Computed values

HISS gives a (110) slab of Rb2PdF3Cl (Amm2) (8.9 Å film) a theoretical smallest direct gap of 4.717 eV. HSE12 predicts that the (100) surface of SrSeO3 (P21/m) (12.6 Å film) has a theoretical smallest direct gap of 5.686 eV. hybrid DFT (HSE06) gives a (010) slab of SrCuInSe3 (P2_1/m) (8.1 Å film) a theoretical smallest direct gap of 2.256 eV. hybrid DFT (HSE06) gives a (11-20)-cut slab of CuIrS2 (about 14 Å thick (on the ordered crystal's own axes)) a theoretical smallest direct gap of 1.185 eV.